DFT results

hybrid DFT (HSE06) run on ThCu2Tl2Se4 (C2/m, monoclinic) finished: theoretical band gap = 1.75 eV
r²SCAN+rVV10 run on Er3NdK4Se8 (R-3m, rhombohedral) finished: electron density-of-states effective mass = 1.2 m_e, Nc at 300 K = 3.1e+19 per cm³, CB1–CB2 separation = 0.00 eV, effective mass of holes = 0.69 m_e, hole density-of-states effective mass = 1.3 m_e, Nv at 300 K = 3.9e+19 per cm³
DFT (r2SCAN) run on UBiK2O6 (P4/m, tetragonal) finished: number of 6d electrons per uranium atom in filled states = 1.7, uranium 6d band centre (filled states only, valence band top at zero) = -3.64 eV, number of 5f electrons per uranium atom in filled states = 2.5, uranium 5f band centre (filled states only, valence band top at zero) = -2.55 eV, number of 2p electrons per oxygen atom in filled states = 4.8, oxygen 2p band centre (filled states only, valence band top at zero) = -2.59 eV
DFT (r2SCAN) run on CuPtCaGe2 (I-4m2, tetragonal) finished: ε1 at 633 nm = -2.8, Im(ε) at 633 nm = 9.3
DFT (r2SCAN) run on SnSc6Sb2Se3 (C2/m, monoclinic) finished: bulk resistivity times mean free path along the axis where the product is largest = 23.6 ×10⁻¹⁶ Ω m²
hybrid DFT (HSE06) run on Nb2Co2AlSb (I-42d) finished: theoretical smallest direct band-gap energy Eg,dir = 1.21 eV, theoretical fundamental gap including spin–orbit effects = 1.17 eV, theoretical smallest same-k valence-to-conduction gap with SOC = 1.18 eV
DFT (r2SCAN) run on TaCsTeO6 (P312, trigonal) finished: Bader volume averaged over Cs sites = 37.2 Å3, Bader volume averaged over Ta sites = 9.3 Å3, Bader volume averaged over Te sites = 8.8 Å3, Bader volume averaged over O sites = 16.5 Å3
DFT (r2SCAN) run on Sn2PdRh3 (Cmmm, orthorhombic) finished: ε1 at 633 nm = -2.6, Im(ε) at 633 nm = 23
DFT (r2SCAN) run on In3Rh4Y (P4/mmm, tetragonal) finished: plasma frequency ωp = 3.33 eV, square root of the mean-square Fermi velocity = 5.71 ×10⁵ m/s, λ × ρ0 = 26.9 ×10⁻¹⁶ Ω m², minimum unscreened plasma frequency = 3.30 eV, ωp,max = 3.39 eV, ρλ along the most favorable axis = 22.2 ×10⁻¹⁶ Ω m²
r²SCAN+rVV10 run on CdCa2SbP (Cmc21, orthorhombic) finished: formation enthalpy = -1.01 eV per atom
DFT (r2SCAN) run on K3Sb7O9S3 (P63, hexagonal) finished: formation enthalpy = -1.34 eV per atom
r²SCAN+rVV10 run on LaAgRbBr5 (C2/c, monoclinic) finished: EFG tensor eigenvalue Vzz for La = -5.47 ×10²¹ V/m², electric field gradient asymmetry η at the lanthanum nucleus = 0.80, absolute value of eQV_zz/h at the lanthanum nucleus = 27.2 MHz, position of the highest-frequency peak in the lanthanum NQR spectrum = 5.43 MHz
DFT (r2SCAN) run on KTlB2H8 (R-3m, rhombohedral) finished: ab-plane effective electron mass = 1.0 m_e, electron effective mass me* along the c direction = 0.68 m_e
DFT (r2SCAN) run on InVO4 (Cmcm) finished: B0 = 88 GPa; vs measured: bulk modulus 69 GPa (CrVO4-type)
DFT (r2SCAN) run on Pa3Cs4O10 (I4/mmm, tetragonal) finished: magnetic moment per atom = 0.00 Bohr magnetons per atom
DFT (r2SCAN) run on Rb2AgYF6 (P21/c) finished: theoretical smallest direct band-gap energy Eg,dir = 3.76 eV